Compound & Space group & Functional & Result \\
\hline
1T-platinum ditelluride & - & DFT-r2SCAN & spin polarisation of the current, negative for the minority spin 0.0 %; lowest plasma frequency of any direction 4.13 eV; highest plasma frequency of any direction 4.57 eV; resistivity times mean free path 18.3 10⁻¹⁶ Ω m²; resistivity times mean free path, along the best axis 18.1 10⁻¹⁶ Ω m²; resistivity times mean free path, along the worst axis 18.9 10⁻¹⁶ Ω m² \\
CuAl2-type Zr2Rh & - & DFT-r2SCAN & spin polarisation of the current, negative for the minority spin 0.0 %; lowest plasma frequency of any direction 3.54 eV; highest plasma frequency of any direction 3.68 eV; resistivity times mean free path 11.3 10⁻¹⁶ Ω m²; resistivity times mean free path, along the best axis 10.6 10⁻¹⁶ Ω m²; resistivity times mean free path, along the worst axis 12.7 10⁻¹⁶ Ω m² \\
tetragonal Cs3Cd4As4 & I4/mmm, tetragonal & DFT-r2SCAN & spin polarisation of the current, negative for the minority spin 0.0 %; lowest plasma frequency of any direction 0.28 eV; highest plasma frequency of any direction 2.21 eV; resistivity times mean free path 50.7 10⁻¹⁶ Ω m²; resistivity times mean free path, along the best axis 34.1 10⁻¹⁶ Ω m²; root-mean-square Fermi velocity 3.23 10⁵ m/s \\
orthorhombic NaAl6Ge & Cmcm, orthorhombic & r2SCAN+rVV10 & spin polarisation of the current, negative for the minority spin 0.0 %; root-mean-square Fermi velocity 9.54 10⁵ m/s; lowest plasma frequency of any direction 1.13 eV; resistivity times mean free path 14.1 10⁻¹⁶ Ω m²; resistivity times mean free path, along the best axis 9.5 10⁻¹⁶ Ω m²; resistivity times mean free path, along the worst axis 236.8 10⁻¹⁶ Ω m² \\
TaMo2C & I4/mmm & DFT-r2SCAN & spin polarisation of the current, negative for the minority spin 0.0 %; lowest plasma frequency of any direction 6.61 eV; highest plasma frequency of any direction 6.91 eV; resistivity times mean free path 9.1 10⁻¹⁶ Ω m²; resistivity times mean free path, along the best axis 8.3 10⁻¹⁶ Ω m²; resistivity times mean free path, along the worst axis 9.6 10⁻¹⁶ Ω m² \\
LiAu2Ga & P4/mmm & DFT-r2SCAN & spin polarisation of the current, negative for the minority spin 0.0 %; lowest plasma frequency of any direction 7.16 eV; highest plasma frequency of any direction 8.32 eV; resistivity times mean free path 9.2 10⁻¹⁶ Ω m²; resistivity times mean free path, along the best axis 8.5 10⁻¹⁶ Ω m²; resistivity times mean free path, along the worst axis 11.0 10⁻¹⁶ Ω m² \\
Rh7Bi4S4 & C2/m & DFT-r2SCAN & spin polarisation of the current, negative for the minority spin 0.0 %; lowest plasma frequency of any direction 1.89 eV; highest plasma frequency of any direction 2.41 eV; resistivity times mean free path 29.0 10⁻¹⁶ Ω m²; resistivity times mean free path, along the best axis 24.2 10⁻¹⁶ Ω m²; resistivity times mean free path, along the worst axis 34.6 10⁻¹⁶ Ω m² \\
orthorhombic molybdenum diphosphide (MoP2) & Cmc21, orthorhombic & r2SCAN+rVV10 & spin polarisation of the current, negative for the minority spin 0.0 %; root-mean-square Fermi velocity 3.82 10⁵ m/s; lowest plasma frequency of any direction 1.82 eV; resistivity times mean free path 48.6 10⁻¹⁶ Ω m²; resistivity times mean free path, along the best axis 35.0 10⁻¹⁶ Ω m²; resistivity times mean free path, along the worst axis 94.0 10⁻¹⁶ Ω m² \\
orthorhombic LaMg3NiIn & Cmcm, orthorhombic & DFT-r2SCAN & spin polarisation of the current, negative for the minority spin 0.0 %; lowest plasma frequency of any direction 3.11 eV; highest plasma frequency of any direction 5.08 eV; resistivity times mean free path 15.4 10⁻¹⁶ Ω m²; resistivity times mean free path, along the best axis 9.8 10⁻¹⁶ Ω m²; resistivity times mean free path, along the worst axis 23.3 10⁻¹⁶ Ω m² \\
orthorhombic Ir4ZnB3 & Pmmm, orthorhombic & DFT-r2SCAN & spin polarisation of the current, negative for the minority spin 0.0 %; lowest plasma frequency of any direction 3.73 eV; highest plasma frequency of any direction 6.40 eV; resistivity times mean free path 12.4 10⁻¹⁶ Ω m²; resistivity times mean free path, along the best axis 8.8 10⁻¹⁶ Ω m²; resistivity times mean free path, along the worst axis 28.4 10⁻¹⁶ Ω m² \\
rhombohedral NaMo6Se6S2 & R-3, rhombohedral & DFT-r2SCAN & spin polarisation of the current, negative for the minority spin 49 %; lowest plasma frequency of any direction 1.01 eV; highest plasma frequency of any direction 1.12 eV; resistivity times mean free path 65.6 10⁻¹⁶ Ω m²; resistivity times mean free path, along the best axis 65.1 10⁻¹⁶ Ω m²; resistivity times mean free path, along the worst axis 66.5 10⁻¹⁶ Ω m² \\
monoclinic Sr3Sn2N2 & P21/m, monoclinic & DFT-r2SCAN & spin polarisation of the current, negative for the minority spin 0.0 %; lowest plasma frequency of any direction 0.46 eV; highest plasma frequency of any direction 4.25 eV; resistivity times mean free path 43.7 10⁻¹⁶ Ω m²; resistivity times mean free path, along the best axis 15.2 10⁻¹⁶ Ω m²; Fermi velocity 5.36 10⁵ m/s \\
Li2ZnSi & P63/mmc & r2SCAN+rVV10 & spin polarisation of the current, negative for the minority spin 0.0 %; root-mean-square Fermi velocity 7.88 10⁵ m/s; lowest plasma frequency of any direction 1.78 eV; resistivity times mean free path 43.2 10⁻¹⁶ Ω m²; resistivity times mean free path, along the best axis 32.3 10⁻¹⁶ Ω m²; resistivity times mean free path, along the worst axis 133.3 10⁻¹⁶ Ω m² \\
orthorhombic NaLaRhH6 & Pmmm, orthorhombic & DFT-PBEsol & spin polarisation of the current, negative for the minority spin 0.0 %; ratio of the highest to the middle plasma frequency 3.5 \\
YCu4Zn & P-6m2 & DFT-PBE & spin polarisation of the current, negative for the minority spin 0.0 % \\
parkerite (Ni3Bi2S2) & - & DFT-r2SCAN & spin polarisation of the current, negative for the minority spin 0.0 %; lowest plasma frequency of any direction 3.11 eV; highest plasma frequency of any direction 4.15 eV; resistivity times mean free path 21.8 10⁻¹⁶ Ω m²; resistivity times mean free path, along the best axis 17.2 10⁻¹⁶ Ω m²; resistivity times mean free path, along the worst axis 32.4 10⁻¹⁶ Ω m² \\
CaZrO2 & R-3m & DFT-r2SCAN & spin polarisation of the current, negative for the minority spin 0.0 %; lowest plasma frequency of any direction 1.37 eV; highest plasma frequency of any direction 5.17 eV; resistivity times mean free path 19.2 10⁻¹⁶ Ω m²; resistivity times mean free path, along the best axis 13.4 10⁻¹⁶ Ω m²; resistivity times mean free path, along the worst axis 146.9 10⁻¹⁶ Ω m² \\
trigonal Sn2As & P-3m1, trigonal & r2SCAN+rVV10 & spin polarisation of the current, negative for the minority spin 0.0 %; root-mean-square Fermi velocity 12.69 10⁵ m/s; lowest plasma frequency of any direction 8.31 eV; resistivity times mean free path 8.9 10⁻¹⁶ Ω m²; resistivity times mean free path, along the best axis 8.1 10⁻¹⁶ Ω m²; resistivity times mean free path, along the worst axis 9.4 10⁻¹⁶ Ω m² \\
rhombohedral Cs6PtPb8 & R-3, rhombohedral & r2SCAN+rVV10 & spin polarisation of the current, negative for the minority spin 0.0 %; root-mean-square Fermi velocity 2.69 10⁵ m/s; lowest plasma frequency of any direction 0.55 eV; resistivity times mean free path 50.2 10⁻¹⁶ Ω m²; resistivity times mean free path, along the best axis 18.4 10⁻¹⁶ Ω m²; resistivity times mean free path, along the worst axis 370.5 10⁻¹⁶ Ω m² \\
PdTl2 & I4/mcm & DFT-r2SCAN & spin polarisation of the current, negative for the minority spin 0.0 % \\
1T-tantalum disulphide & P-3m1, trigonal & DFT-r2SCAN & spin polarisation of the current, negative for the minority spin 0.0 %; lowest plasma frequency of any direction 2.09 eV; highest plasma frequency of any direction 5.70 eV; resistivity times mean free path 13.4 10⁻¹⁶ Ω m²; resistivity times mean free path, along the best axis 9.7 10⁻¹⁶ Ω m²; resistivity times mean free path, along the worst axis 57.2 10⁻¹⁶ Ω m² \\
hexagonal PrRh3B2 & P6/mmm, hexagonal & r2SCAN+rVV10 & spin polarisation of the current, negative for the minority spin 0.0 %; root-mean-square Fermi velocity 4.83 10⁵ m/s; lowest plasma frequency of any direction 3.25 eV; resistivity times mean free path 11.1 10⁻¹⁶ Ω m²; resistivity times mean free path, along the best axis 5.5 10⁻¹⁶ Ω m²; resistivity times mean free path, along the worst axis 22.7 10⁻¹⁶ Ω m² \\
orthorhombic calcium dicarbide (CaC2) & Immm, orthorhombic & DFT-PBE & spin polarisation of the current, negative for the minority spin 0.0 %; ratio of the highest to the middle plasma frequency 1.5 \\
trigonal NiGaSi2 & P3m1, trigonal & r2SCAN+rVV10 & spin polarisation of the current, negative for the minority spin 0.0 %; root-mean-square Fermi velocity 7.28 10⁵ m/s; lowest plasma frequency of any direction 0.13 eV; resistivity times mean free path 19.5 10⁻¹⁶ Ω m²; resistivity times mean free path, along the best axis 13.0 10⁻¹⁶ Ω m²; highest plasma frequency of any direction 5.42 eV \\
orthorhombic ScFeB2 & Pnma, orthorhombic & DFT-r2SCAN & spin polarisation of the current, negative for the minority spin 20 %; lowest plasma frequency of any direction 1.23 eV; highest plasma frequency of any direction 1.45 eV; resistivity times mean free path 62.2 10⁻¹⁶ Ω m²; resistivity times mean free path, along the best axis 58.7 10⁻¹⁶ Ω m²; resistivity times mean free path, along the worst axis 67.6 10⁻¹⁶ Ω m² \\
hexagonal Zr2SnB2 & P-6m2, hexagonal & DFT-r2SCAN & spin polarisation of the current, negative for the minority spin 0.0 % \\
orthorhombic nickel monophosphide (NiP) & Pbca, orthorhombic & DFT-r2SCAN & spin polarisation of the current, negative for the minority spin 0.0 %; lowest plasma frequency of any direction 2.34 eV; highest plasma frequency of any direction 2.84 eV; resistivity times mean free path 26.6 10⁻¹⁶ Ω m²; resistivity times mean free path, along the best axis 23.3 10⁻¹⁶ Ω m²; resistivity times mean free path, along the worst axis 29.3 10⁻¹⁶ Ω m² \\
tetragonal Sc5Tl3 & I4/mcm, tetragonal & DFT-r2SCAN & spin polarisation of the current, negative for the minority spin 13 %; lowest plasma frequency of any direction 1.51 eV; highest plasma frequency of any direction 1.80 eV; resistivity times mean free path 33.2 10⁻¹⁶ Ω m²; resistivity times mean free path, along the best axis 30.0 10⁻¹⁶ Ω m²; resistivity times mean free path, along the worst axis 42.5 10⁻¹⁶ Ω m² \\
orthorhombic LaNiIn4 & Cmcm, orthorhombic & DFT-r2SCAN & spin polarisation of the current, negative for the minority spin 0.0 %; lowest plasma frequency of any direction 3.22 eV; highest plasma frequency of any direction 4.72 eV; resistivity times mean free path 19.7 10⁻¹⁶ Ω m²; resistivity times mean free path, along the best axis 15.9 10⁻¹⁶ Ω m²; resistivity times mean free path, along the worst axis 30.1 10⁻¹⁶ Ω m² \\
orthorhombic FeRhIr4 & Cmmm, orthorhombic & DFT-r2SCAN & spin polarisation of the current, negative for the minority spin 0.0 %; lowest plasma frequency of any direction 3.92 eV; highest plasma frequency of any direction 4.73 eV; resistivity times mean free path 10.4 10⁻¹⁶ Ω m²; resistivity times mean free path, along the best axis 8.7 10⁻¹⁶ Ω m²; resistivity times mean free path, along the worst axis 12.7 10⁻¹⁶ Ω m² \\
tetragonal ZrZnGe & I4/mmm, tetragonal & DFT-r2SCAN & spin polarisation of the current, negative for the minority spin 0.0 % \\
rhombohedral Bi3Se4 & R-3m, rhombohedral & DFT-r2SCAN & spin polarisation of the current, negative for the minority spin 0.0 %; lowest plasma frequency of any direction 1.20 eV; highest plasma frequency of any direction 3.45 eV; resistivity times mean free path 34.0 10⁻¹⁶ Ω m²; resistivity times mean free path, along the best axis 24.9 10⁻¹⁶ Ω m²; resistivity times mean free path, along the worst axis 125.7 10⁻¹⁶ Ω m² \\